First-principles data

crystal & space group & functional & remark & result \\
\hline
AcTcO4F2 & P1 & HSE06 hybrid DFT & - & computed fundamental gap including spin–orbit effects 4.86 eV; computed min. direct gap (incl. SOC) 4.90 eV \\
PbPuRuO6 & P-31c & r2SCAN meta-GGA & - & computed fundamental gap including spin–orbit effects 0.73 eV \\
CaIrF6·2H2O & P21/c & r2SCAN meta-GGA & - & computed fundamental gap including spin–orbit effects 0.80 eV \\
PtSe & P42/mmc & GW (G0W0 from HSE06) & - & computed fundamental gap including spin–orbit effects 1.09 eV \\
Na2PmBiS4 & P2/m & HSE06 hybrid DFT & 4f levels left out & computed fundamental gap including spin–orbit effects 2.15 eV; computed min. direct gap (incl. SOC) 2.36 eV \\
Cs3Pm2BiSe6 & C2/m & HSE06 hybrid DFT & 4f levels left out & computed fundamental gap including spin–orbit effects 2.69 eV; computed min. direct gap (incl. SOC) 2.74 eV \\
CsLiPuBr5 & C2/c & r2SCAN+rVV10 & - & computed fundamental gap including spin–orbit effects 0.83 eV \\
PbTbCuSe3 & Pnma & HSE06 hybrid DFT & 4f levels left out & computed fundamental gap including spin–orbit effects 1.71 eV; computed min. direct gap (incl. SOC) 1.89 eV \\
LiTe3 & P-3c1 & r2SCAN+rVV10 & - & computed fundamental gap including spin–orbit effects 0.35 eV \\
Na2ScNpS4 & P2/m & r2SCAN meta-GGA & - & computed fundamental gap including spin–orbit effects 0.06 eV \\
Ba2ThPuS6 & P21/c & r2SCAN+rVV10 & - & computed fundamental gap including spin–orbit effects 0.77 eV \\
Na3Tm2BiS6 & C2/m & HSE06 hybrid DFT & 4f levels left out & computed fundamental gap including spin–orbit effects 3.12 eV; computed min. direct gap (incl. SOC) 3.13 eV \\